Within the study of doping limits (r2SCAN, against HSE06's band edges), orthorhombic Cd4Al6O13 [Iba2] is found to have a n-type doping limit below the conduction-band bottom of 1.00 eV and a p-type doping limit above the valence-band top of 1.04 eV.

Within the study of doping limits (r2SCAN, against HSE06's band edges), tetragonal MgGa2SiN4 [I-42m] is found to have a n-type doping limit below the conduction-band bottom of 0.39 eV and a p-type doping limit above the valence-band top of 1.71 eV.